{"formula": "quartz (SiO2)", "sg": "P3221", "case": "pair made of substitutional S on the O site and a vacant O site (SO–VO), q = -1, S = 1/2, approximately C1 symmetry", "xc": "hybrid DFT (HSE06)", "remark": "a lower, rearranged state exists", "net spin on all the O atoms [electrons]": 0.30, "net spin on all the S atoms [electrons]": 0.03, "net spin on all the Si atoms [electrons]": 0.67}
{"formula": "reaction Ir(EtCp)(chd)* + O* → Ir(chd)* + cyclo[C(CH2CH3)(O)CHCHCHCH]* on Ir(211)", "case": "chd: 1,3-cyclohexadiene", "xc": "harmonic transition-state theory on optB88-vdW//rev-vdW-DF2", "remark": "the same calculation in rev-vdW-DF2 missed its lab check on barriers; a much lower path may exist; only an estimate, as no saddle converged", "log10 of the backward rate constant in s⁻¹ (300 °C, per site at unit coverages)": -23.7}
{"formula": "diamond (C)", "case": "substitutional Ba impurity (BaC), charge state -2", "xc": "DFT (r2SCAN)", "distance from Ba to C (the 4 nearest C) [Å]": 2.11, "stretching force constant between Ba and C (the 4 nearest C) [eV/Å²]": 19.7}
{"formula": "otherwise adsorbate-free Si0.5Ge0.5(001) 2×1 surface, epitaxially strained to Si (−2.0%)", "case": "reaction SiHCl2* → SiHCl* + Cl* (decomposition of an adsorbed fragment; the group's Cl moves to a surface Si atom that is three or more bonds from its site, and its Si atom bonds to a surface Si atom that is two bonds from its site) at the two atoms of one dimer (Si-SiHCl2 and Si-H), slab model with a 2.36 nm² lateral cell", "xc": "transition-state theory on rev-vdW-DF2//r2SCAN+rVV10", "remark": "r2SCAN+rVV10 missed its lab check on barriers; a state with two lone dangling bonds may have a lower, spin-polarized form; one random arrangement of the alloy", "log10 of the rate constant of crossing the barrier in s⁻¹ (400 °C)": 8.0, "log10 of the rate constant of crossing the barrier in s⁻¹ (600 °C)": 9.0, "log10 of the rate constant of crossing the barrier in s⁻¹ (800 °C)": 9.7, "log10 of the rate constant of crossing the barrier in s⁻¹ (1000 °C)": 10.1}
{"formula": "OH-terminated m-HfO2(001) (7.6 bridging OH nm⁻²)", "case": "surface O atom (bonded to 2 Hf, and to Zr of the adsorbate; 0.1 Å below the adsorbate-free surface's top heavy atom) beside reacted Zr(NMe2)4 (turned into C8H26N4Zr (with H2 from the slab, on O)), areal coverage of 0.95 per square nanometer", "xc": "r2SCAN on r2SCAN+rVV10 geometries", "remark": "other products may be lower", "Bader charge of O (ground state) [e]": -1.29, "Bader charge of O (with the core hole, counting its charge) [e]": -0.79}
{"formula": "bare amorphous Al2O3", "case": "Cl atom (in BCl2; bonded to B, and to Al of the surface) of reacted BCl3 (split into BCl2 (on Al and O) and Cl (on Al)), coverage 0.90 per nm²", "xc": "PBEsol ΔSCF on r2SCAN+rVV10 geometries", "remark": "not checked against measurements; one small patch, and a learned potential made the glass; other products may be lower", "core-level Cl 2p3/2 binding-energy shift (relative to Cl bonded to B in gaseous BCl3) [eV]": -1.05}
{"formula": "CoSi", "sg": "P213", "case": "B20 structure, [111] uniaxial tensile loading, lateral stresses relaxed to zero", "xc": "DFT (r2SCAN)", "transverse strain (perpendicular to the load and to [2-1-1], at 15% tensile strain) [%]": -3.5, "transverse strain (perpendicular to the load and to [2-1-1], at 17.5% tensile strain) [%]": -4.0, "transverse strain (perpendicular to the load and to [2-1-1], at 20% tensile strain) [%]": -4.5, "transverse strain (perpendicular to the load and to [2-1-1], at 22.5% tensile strain) [%]": -5.0, "transverse strain (perpendicular to the load and to [2-1-1], at 25% tensile strain) [%]": -5.5, "transverse strain (perpendicular to the load and to [2-1-1], at 27.5% tensile strain) [%]": -6.0}
{"formula": "4H-SiC", "case": "pair made of substitutional As on the Si site and a vacant Si site (AsSi–VSi), energetically preferred configuration in each charge state", "xc": "hybrid DFT (HSE06)", "remark": "its two charges lie on unlike sites or axes; not checked against measurements", "transition level above the valence band top at a hydrostatic volume change of -1.5% (-2/-3) [eV]": 2.851, "transition level above the valence band top at a hydrostatic volume change of +1.5% (-2/-3) [eV]": 2.793, "transition level above the valence band top at -2% biaxial strain in the (001) plane (-2/-3) [eV]": 2.890, "transition level above the valence band top at +2% biaxial strain in the (001) plane (-2/-3) [eV]": 2.591, "transition level above the valence band top at -1% strain under uniaxial stress along [100] in the most favourable orientation (-2/-3) [eV]": 2.802, "transition level above the valence band top at +1% strain under uniaxial stress along [100] in the most favourable orientation (-2/-3) [eV]": 2.780}